HSE06 on r2SCAN geometries run on amorphous InGaZnO_x (In/Ga/Zn molar ratio 3/1/1), In atom (bonded to 5 O; to 6 O without the defect; 2.19 Å from the defect) at an O vacancy (charge +2; the missing O was bonded to 3 In; nearest metals In at 2.1 Å, In at 2.2 Å, In at 2.3 Å, In at 3.2 Å and In at 3.3 Å) (remark: such values missed their lab check, which had only other elements; a learned potential made the glass) finished: C_Q(¹¹⁵In) = -268 MHz
HSE06 on r2SCAN geometries run on non-crystalline In-Zn oxide of metal composition In:Zn = 2:1, In atom (bonded to 6 O; 2.92 Å from the defect) at interstitial H (charge -1; as a hydroxyl; nearest metals Zn at 2.3 Å, Zn at 2.5 Å, In at 2.7 Å, In at 2.9 Å and In at 2.9 Å) (remark: such values missed their lab check, which had only other elements; a learned potential made the glass; it may ionize in a larger cell; metals trap two of the electrons, and in HSE06 such forms are almost never as stable as charge +1; includes a lasting rearrangement of the glass) finished: C_Q(¹¹⁵In) = -320 MHz
HSE06 on r2SCAN geometries run on amorphous InGaZnO_x (In/Ga/Zn molar ratio 3/1/2), In atom (bonded to 6 O; 3.87 Å from the defect) at interstitial H (charge -1; as H on metal; nearest metals In at 1.8 Å, In at 2.1 Å, Zn at 2.6 Å, Ga at 3.1 Å and In at 3.2 Å) (remark: such values missed their lab check, which had only other elements; a learned potential made the glass; usually not the lowest form at this charge) finished: C_Q(¹¹⁵In) = 67 MHz
LAK on r2SCAN geometries run on InGaZnO4 (amorphous, low density, 4.75 g/cm³), In atom (bonded to 5 O; 3.98 Å from the defect) at an O vacancy holding one H (charge +1; as H on metal; the missing O was bonded to 2 In, 1 Ga and 1 Zn; nearest metals Zn at 2.1 Å, Ga at 2.2 Å, In at 2.6 Å, In at 2.7 Å and Ga at 3.3 Å) (remark: such values missed their lab check, which had only other elements; a learned potential made the glass) finished: C_Q(¹¹⁵In) = 215 MHz
r²SCAN run on non-crystalline In-Zn oxide of metal composition In:Zn = 1:2, In atom (with a share of the trapped electrons; neighbours O at 2.20, 2.21 and 2.23 Å; H at 2.44 Å; nearest metal In at 2.96 Å; 1.91 Å from the defect) at an O vacancy holding one H (charge -1; as H on metal; the missing O was bonded to 4 In; nearest metals In at 1.9 Å, In at 2.2 Å, In at 2.3 Å, In at 2.7 Å and Zn at 2.9 Å) (remark: such values missed their lab check, which had only other elements; a learned potential made the glass; it may ionize in a larger cell; metals trap two of the electrons, and in HSE06 such forms are almost never as stable as charge +1) finished: C_Q(¹¹⁵In) = 276 MHz, electric-field-gradient (EFG) asymmetry η = 0.81
LAK on r2SCAN geometries run on amorphous In-Ga-Zn oxide (In:Ga:Zn = 10:1:1), In atom (neighbours O at 2.08, 2.11, 2.21, 2.23 and 2.43 Å; H at 1.87 Å; nearest metal In at 3.11 Å; 1.87 Å from the defect) at interstitial H (charge -1; as H on metal; nearest metals In at 1.9 Å, In at 2.2 Å, In at 2.6 Å, In at 3.2 Å and In at 3.3 Å) (remark: such values missed their lab check, which had only other elements; a learned potential made the glass; usually not the lowest form at this charge) finished: C_Q(¹¹⁵In) = 360 MHz, electric-field-gradient (EFG) asymmetry η = 0.57
LAK on r2SCAN geometries run on non-crystalline In-Zn oxide of metal composition In:Zn = 5:1, In atom (bonded to 6 O at 2.13 to 2.34 Å), melt-quench model no. 2, without defects (remark: such values missed their lab check, which had only other elements; a learned potential made the glass) finished: C_Q(¹¹⁵In) = -98 MHz
r²SCAN run on amorphous InGaZnO_x (In/Ga/Zn molar ratio 4/2/3), In atom (bonded to 5 O; 2.96 Å from the defect) at an O vacancy holding one H (charge +1; as H on metal; the missing O was bonded to 3 In; nearest metals In at 2.1 Å, In at 2.2 Å, In at 2.4 Å, In at 3.1 Å and In at 3.2 Å) (remark: such values missed their lab check, which had only other elements; a learned potential made the glass; the sign means little, as η is near 1) finished: C_Q(¹¹⁵In) = -215 MHz, electric-field-gradient (EFG) asymmetry η = 0.92
LAK on r2SCAN geometries run on amorphous In-Ga oxide (In:Ga = 1:5), In atom (bonded to 6 O; 3.95 Å from the defect) at an O vacancy holding one H (charge +1; as H on metal; the missing O was bonded to 3 Ga; nearest metals Ga at 1.8 Å, Ga at 2.2 Å, Ga at 2.3 Å, Ga at 2.8 Å and Ga at 3.4 Å) (remark: such values missed their lab check, which had only other elements; a learned potential made the glass; the sign means little, as η is near 1) finished: C_Q(¹¹⁵In) = -129 MHz
HSE06 on r2SCAN geometries run on amorphous In2O3, In atom (bonded to 5 O; 3.03 Å from the defect) at an O vacancy (charge 0; the missing O was bonded to 4 In; nearest metals In at 1.8 Å, In at 2.2 Å, In at 2.9 Å, In at 3.0 Å and In at 3.1 Å) (remark: such values missed their lab check, which had only other elements; a learned potential made the glass; it may ionize in a larger cell; includes a lasting rearrangement of the glass; the sign means little, as η is near 1) finished: C_Q(¹¹⁵In) = -357 MHz
HSE06 on r2SCAN geometries run on amorphous InGaZnO_x (In/Ga/Zn molar ratio 2/1/1), In atom (bonded to 5 O; 3.95 Å from the defect) at interstitial H (charge -1; as H on metal; nearest metals Zn at 1.6 Å, In at 2.0 Å, In at 2.4 Å, Zn at 2.8 Å and Ga at 3.7 Å) (remark: such values missed their lab check, which had only other elements; a learned potential made the glass; usually not the lowest form at this charge; includes a lasting rearrangement of the glass; the sign means little, as η is near 1) finished: C_Q(¹¹⁵In) = 176 MHz
HSE06 on r2SCAN geometries run on amorphous InGaZnO_x (In/Ga/Zn molar ratio 2/2/1), In atom (bonded to 5 O; 3.95 Å from the defect) at interstitial H (charge -1; as H on metal; nearest metals Zn at 1.8 Å, In at 1.8 Å, Ga at 2.5 Å, Ga at 3.1 Å and In at 3.2 Å) (remark: such values missed their lab check, which had only other elements; a learned potential made the glass; usually not the lowest form at this charge) finished: C_Q(¹¹⁵In) = -250 MHz
r²SCAN run on amorphous InGaZnO_x (In/Ga/Zn molar ratio 5/1/6), In atom (bonded to 4 O at 2.05 to 2.12 Å), melt-quench model no. 4, without defects (remark: such values missed their lab check, which had only other elements; a learned potential made the glass) finished: C_Q(¹¹⁵In) = 174 MHz, electric-field-gradient (EFG) asymmetry η = 0.54
HSE06 on r2SCAN geometries run on amorphous In-Ga-Zn oxide (In:Ga:Zn = 2:1:3), In atom (bonded to 5 O; 3.14 Å from the defect) at an O vacancy (charge +2; the missing O was bonded to 1 In and 2 Zn; nearest metals Zn at 2.2 Å, Zn at 2.3 Å, In at 2.4 Å, Zn at 3.1 Å and In at 3.1 Å) (remark: such values missed their lab check, which had only other elements; a learned potential made the glass) finished: C_Q(¹¹⁵In) = -288 MHz
r²SCAN run on amorphous In-Ga-Zn oxide (In:Ga:Zn = 2:1:2), In atom (bonded to 5 O and 1 H; to 6 O without the defect; 1.81 Å from the defect) at interstitial H (charge -1; as H on metal; nearest metals Zn at 1.7 Å, In at 1.8 Å, In at 2.4 Å, In at 3.1 Å and Zn at 3.6 Å) (remark: such values missed their lab check, which had only other elements; a learned potential made the glass; usually not the lowest form at this charge) finished: C_Q(¹¹⁵In) = 168 MHz, electric-field-gradient (EFG) asymmetry η = 0.55
LAK on r2SCAN geometries run on non-crystalline In-Ga oxide of metal composition In:Ga = 1:2, In atom (bonded to 5 O at 2.09 to 2.17 Å), melt-quench model no. 2, without defects (remark: such values missed their lab check, which had only other elements; a learned potential made the glass) finished: C_Q(¹¹⁵In) = 122 MHz
r²SCAN run on non-crystalline In-Ga oxide of metal composition In:Ga = 1:1, In atom (bonded to 6 O; 3.73 Å from the defect) at an O vacancy holding two H (charge 0; as two H on metals; the missing O was bonded to 2 In and 1 Ga; nearest metals Ga at 1.9 Å, In at 2.1 Å, In at 2.2 Å, Ga at 3.6 Å and In at 3.7 Å) (remark: such values missed their lab check, which had only other elements; a learned potential made the glass) finished: C_Q(¹¹⁵In) = -162 MHz, electric-field-gradient (EFG) asymmetry η = 0.55
r2SCAN with semicore states run on amorphous In-Ga-Zn oxide (In:Ga:Zn = 3:2:1), In atom (bonded to 6 O at 2.11 to 2.44 Å), defect-free, quenched sample 1 (remark: such values missed their lab check, which had only other elements; a learned potential made the glass) finished: C_Q(¹¹⁵In) = -228 MHz
r²SCAN run on amorphous InGaZnO_x (In/Ga/Zn molar ratio 1/1/2), In atom (bonded to 6 O; 3.46 Å from the defect) at interstitial H (charge -1; as H on metal; nearest metals Zn at 1.7 Å, In at 1.9 Å, Zn at 2.7 Å, Ga at 2.9 Å and Zn at 3.4 Å) (remark: such values missed their lab check, which had only other elements; a learned potential made the glass; usually not the lowest form at this charge; includes a lasting rearrangement of the glass) finished: C_Q(¹¹⁵In) = 242 MHz, electric-field-gradient (EFG) asymmetry η = 0.13
r²SCAN run on amorphous In-Ga-Zn oxide (In:Ga:Zn = 4:1:1), In atom (with a share of the trapped electrons; neighbours O at 2.16, 2.22, 2.25, 2.27 and 2.61 Å; nearest metal In at 2.73 Å; 5.83 Å from the defect) at an O vacancy holding one H (charge -1; as H on metal; the missing O was bonded to 3 In and 1 Zn; nearest metals Zn at 1.6 Å, In at 2.1 Å, In at 2.2 Å, In at 3.6 Å and In at 3.7 Å) (remark: such values missed their lab check, which had only other elements; a learned potential made the glass; it may ionize in a larger cell; metals trap two of the electrons, and in HSE06 such forms are almost never as stable as charge +1; includes a lasting rearrangement of the glass) finished: C_Q(¹¹⁵In) = -255 MHz, electric-field-gradient (EFG) asymmetry η = 0.79
HSE06 on r2SCAN geometries run on amorphous In-Ga-Zn oxide (In:Ga:Zn = 5:1:3), In atom (bonded to 5 O; 3.88 Å from the defect) at interstitial H (charge -1; as a hydroxyl; nearest metals Zn at 2.4 Å, In at 2.6 Å, In at 2.7 Å, In at 2.7 Å and In at 2.8 Å) (remark: such values missed their lab check, which had only other elements; a learned potential made the glass; it may ionize in a larger cell; metals trap two of the electrons, and in HSE06 such forms are almost never as stable as charge +1) finished: C_Q(¹¹⁵In) = 179 MHz
r²SCAN run on non-crystalline In-Ga oxide of metal composition In:Ga = 3:1, In atom (bonded to 6 O; 3.20 Å from the defect) at interstitial H (charge +1; as a hydroxyl; nearest metals In at 2.5 Å, In at 2.7 Å, In at 2.7 Å, In at 2.9 Å and In at 3.2 Å) (remark: such values missed their lab check, which had only other elements; a learned potential made the glass) finished: C_Q(¹¹⁵In) = -213 MHz, electric-field-gradient (EFG) asymmetry η = 0.45
r²SCAN run on non-crystalline In-Zn oxide of metal composition In:Zn = 1:1, In atom (with a share of the trapped electrons; neighbours O at 2.15, 2.19 and 2.26 Å; nearest metal In at 2.97 Å; 1.96 Å from the defect) at an O vacancy (charge 0; the missing O was bonded to 3 In and 1 Zn; nearest metals In at 2.0 Å, In at 2.4 Å, Zn at 2.6 Å, In at 2.8 Å and Zn at 3.4 Å) (remark: such values missed their lab check, which had only other elements; a learned potential made the glass) finished: C_Q(¹¹⁵In) = -301 MHz, electric-field-gradient (EFG) asymmetry η = 0.64
HSE06 on r2SCAN geometries run on amorphous InGaZnO_x (In/Ga/Zn molar ratio 1/1/4), In atom (bonded to 6 O; 3.47 Å from the defect) at an O vacancy (charge 0; the missing O was bonded to 1 In, 1 Ga and 1 Zn; nearest metals Ga at 1.4 Å, In at 1.8 Å, Zn at 2.5 Å, In at 3.5 Å and In at 3.5 Å) (remark: such values missed their lab check, which had only other elements; a learned potential made the glass) finished: C_Q(¹¹⁵In) = 116 MHz